Q: What does r2SCAN give for N₁₆NaSi₈W₄ in No. 187?
A: The shear modulus is 53 GPa and the Young's modulus is 134 GPa.

Q: What does r2SCAN+rVV10 give for Na3InSb2 in Ibam?
A: The bulk modulus is 22 GPa.

Q: What does r2SCAN give for Re4TcC3 in P-6m2?
A: The volume is 11 Å³/atom.

Task: estimate the r2SCAN result for Ta3V2BeSi3 in P63/mcm.
Answer: net magnetic moment 0.0 μB/atom

Task: estimate the HSE06 result for Ag₁₅GdIn₁₅LiS₁₆Se₁₆ in No. 3.
Answer: calculated band gap 1.4 eV

Task: estimate the r2SCAN+rVV10 result for Br₃PbRb in No. 63.
Answer: density 5.00 g/cm³, energy above competing phases 8 meV/atom and cohesive energy 3.13 eV/atom

Q: What does r2SCAN give for a (100) slab of Cu₆NbO₈ in No. 97?
A: The surface energy is 0.5 J/m2.

Q: What does r2SCAN give for EuMg₁₁O₃₆Si₁₂ in No. 25?
A: The density is 4.41 g/cm³, the energy above competing phases is 291 meV/atom and the cohesive energy is 5.78 eV/atom.

Q: What does r2SCAN+rVV10 give for KMg4Te4I in P213?
A: The net magnetic moment is 0.0 μB/atom.

Q: What does HSEsol give for InMg₁₃Se₇Te₇ in No. 146?
A: The calculated band gap with spin-orbit coupling is 1.56 eV and the energy above competing phases is 66 meV/atom.

Task: estimate the r2SCAN result for Y6N5 in C2/m.
Answer: elongation of the equilibrium shape 1.01, flatness of the equilibrium shape 1, share of the equilibrium shape on its main form of face 66 %, mean surface energy of the equilibrium shape 1.10 J/m², formation energy of a 5 nm particle -1.606 eV per atom and sphericity of the equilibrium shape 0.81

Q: What does r2SCAN+rVV10 give for As₂Os₂SeTe in No. 4?
A: The bulk modulus is 155 GPa.